First-principles data

Calculations on a ferroelectric Pca2_1 ZrO2(001) film sandwiched between W(110) electrodes under short-circuit conditions (8 cation planes thick, bcc W strained to fit the film, abrupt single-domain model, polarization counted from cubic fluorite, with 1/2 H added for each outermost cation at its top interface, polarized away from the top interface) with RPBE on r2SCAN+rVV10 geometries (remark: not checked against measurements; includes any change in the interface's reconstruction) yield an energy of H addition to the stoichiometric interface, relative to H2 at 0 K, uncorrected of -0.24 eV per H added.